Simulation summary

According to derived from AMSET without the carriers' screening of phonons (r²SCAN's bands fitted to HSE06's, with spin-orbit coupling), and from the phonons' Boltzmann equation (r²SCAN), Ag₂ZnSiTe₄ (space group I4̄) has a maximum p-type thermoelectric figure of merit at 600 K (κ_L scaled from 300 K) of 0.92.

According to r²SCAN+rVV10, Ba2Ag2Sn (space group C2/c) has a modulus of elasticity in shear of 18 GPa and a Young modulus of 47 GPa.

According to r²SCAN, the (101̄3) SrBe₃O₄ surface (space group P6̄2c) has a surface formation energy of 1.38 J/m2.

According to harmonic phonons (r²SCAN+U, with PBEsol+U's Born charges), MgNi4O8 (space group R-3m) has a lowest q = 0 optical phonon wavenumber at the r2SCAN+U level (negative for an unstable mode) of 182 cm-1, an average phonon frequency (r2SCAN+U) of 442 cm-1, a r2SCAN+U ZPE of 82.2 meV/atom, a highest r2SCAN+U phonon frequency of 683 cm-1 and a harmonic C_V per unit volume at 298 K from r2SCAN with a Hubbard U correction of 2.726 MJ/(m³·K).

According to r²SCAN+U, chromium(II) phosphate (space group P2₁/c) has an E_form of -2.29 eV per atom.

At the AMSET without the carriers' screening of phonons (r²SCAN's bands fitted to HSE06's, with spin-orbit coupling) level, LiCuV2O6 (space group R3) (temperature: 300, bands: hse06, carriers: electrons, doping: 19) shows an AMSET-calculated electron mobility μ_e at 300 K of 11 cm²/(V s), an AMSET electron mobility along the second-best axis at 300 K of 16 cm²/(V s), a relative contribution of polar optical phonons to electron scattering in the pure crystal at 300 K of 88 %, an electron POP scattering rate at 300 K (undoped crystal) of 54.9 per ps, an AMSET carrier mobility at an n-type doping level of 10¹⁹ cm⁻³ and T = 300 K of 8 cm²/(V s) and an n-type electrical conductivity from AMSET at a carrier density of 10¹⁹ cm⁻³ and T = 300 K of 13 S/cm.

According to HSE06, KSrPO4 (space group Pnma) has a computed bandgap of 7.23 eV.

According to HSE06, Bi₃AsTe₆ (space group R3m) has a net spin moment of 0.00 μB per atom.

At the r²SCAN level, Sc₃Sn (space group P6₃/mmc) shows an E_form of -0.51 eV per atom.

At the r²SCAN level, ThWSi₂ (space group Pnma) shows an E_form of -0.49 eV per atom.

At the HSE06 level, Mg₂MnF₆ (space group P3̄1m) shows a frequency of the highest optical mode at Γ calculated with the HSE06 hybrid functional, neglecting LO–TO splitting of 466 cm-1, an IR intensity of the strongest mode (HSE06) of 1174 km/mol per formula unit, a volume-normalised total infrared band strength at the HSE06 level of 22.89 km/mol per Å³, a fraction of the total IR intensity in the strongest line (HSE06) of 49 % and a HSE06 frequency of the most intense IR mode of 408 cm-1.

According to phonons alone in r²SCAN, at 300 K, Y₂Cu₂In (space group P4/mbm) has an electron mean free path at 300 K of 3.49 nm and a r2SCAN electron-phonon resistivity at 300 K, SOC-corrected where applicable of 43.04 micro-ohm cm.

At the r²SCAN level, Mg₂Si₂SbP₃ (space group C2) shows a phononic thermal conductivity κ_ph parallel to the crystallographic a axis at 300 K from the BTE at the r2SCAN level of 12.87 W m-1 K-1, a κ_lat,b (300 K, BTE, r2SCAN) of 11.97 W m-1 K-1, a lattice thermal conductivity along the c axis at 300 K (BTE, r2SCAN) of 14.31 W m-1 K-1, a phonon mean free path at 50% cumulative lattice thermal conductivity at 300 K (BTE, r2SCAN) of 190.7 nm, an average LTC at 300 K excluding isotope scattering, from r2SCAN Boltzmann transport calculations of 13.37 W m-1 K-1 and a four-phonon scattering fraction for heat-carrying modes at 300 K from the Boltzmann transport equation with r2SCAN of 6.4 %.

According to r²SCAN+rVV10, defect chalcopyrite cobalt thiogallate has a phonon mean free path at 50% cumulative lattice thermal conductivity at 300 K (BTE, r2SCAN) of 134.7 nm and a four-phonon scattering fraction for heat-carrying modes at 300 K from the Boltzmann transport equation with r2SCAN of 6.1 %.

According to r²SCAN with the gap of HSE06, with independent particles, Ga3SiCN3 (space group Pm) has a maximum principal index of refraction at λ = 1550 nm of 2.31.

According to r²SCAN, B2 NiAl (space group Pm-3m) has a calculated density of 6.06 g/cc, an energy above the convex hull of competing phases of -57 meV/atom, a cohesive energy E_c of 4.80 eV per atom and a density of states at the Fermi energy of 0.39 per eV per atom. In experiments on it, the density is 5.86 g/cm³.